When Zn5S2SeTe2 in R3m is calculated with Stillinger-Weber (force field), the C44 is 27.36 GPa, the Poisson's ratio (Hill) is 0.335, the longitudinal sound speed in the polycrystalline material is 5.328 km/s, the transverse acoustic velocity v_T in polycrystalline form is 2.656 km/s and the Debye temperature (elastic) is 307.9 K.
We ran PW91 on Li3BiAs2Cl2 in Fmm2 (at 3 GPa) (remark: doubtful) and found that its density of states N(E) averaged over approximately E_F ± 0.2 eV is 0.231 states/eV per atom.